Computed values

(10-10) 180° domain wall in wurtzite BN, zigzag IDB*, -2% biaxial strain in the c-plane | r2SCAN+rVV10 (remark: not checked against measurements; the path didn't fully converge) | domain-wall migration barrier per unit area 1675.4 mJ/m² | field for barrierless sideways motion of the domain wall as a whole at T = 0 K 66 MV/cm
(10-10) 180° domain wall in wurtzite GaP, zigzag IDB*, +3% biaxial strain in the c-plane | PBEsol (remark: not checked against measurements) | domain-wall migration barrier per unit area 432.4 mJ/m² | polarization change across the domain wall 179.5 μC cm⁻²
the 180° domain wall on (100) in tetragonal PbTiO3, at -1% biaxial strain across the polar axis | HSE06 on r2SCAN+rVV10 geometries (remark: not checked against measurements; may not be converged with the cell's length) | domain-wall migration barrier per unit area 308.9 mJ/m²
180-degree domain wall lying in (110) in ferroelectric Pca21 HfO2, with the tetragonal pattern reversed and the polar layers in register | HSE06 on r2SCAN+rVV10 geometries (remark: not checked against measurements; the true top may be higher) | collective domain-wall motion barrier (one step, O crossing the cation plane) 55.3 mJ/m²
the 180° domain wall on (100) in tetragonal KNbO3, at -3% biaxial strain across the polar axis | LDA on r2SCAN+rVV10 geometries (remark: not checked against measurements; the path didn't fully converge; may not be converged with the cell's length) | domain-wall migration barrier per unit area 318.0 mJ/m²
the 180° domain wall on (110) in tetragonal BaTiO3, with a and b clamped to SrTiO3 | LDA on r2SCAN+rVV10 geometries (remark: not checked against measurements; may not be converged with the cell's length) | domain-wall migration barrier per unit area 63.2 mJ/m²
the 180° domain wall on (010) in polar orthorhombic (Pca21) ZrO2, with the tetragonal pattern reversed and the polar layers shifted by half a cell, strained across the polar axis by +3% along a and 0% along b | PBEsol (remark: not checked against measurements; the path didn't fully converge) | areal energy barrier for the whole domain wall to move by one step, oxygen not leaving its cation tetrahedron 324.7 mJ/m²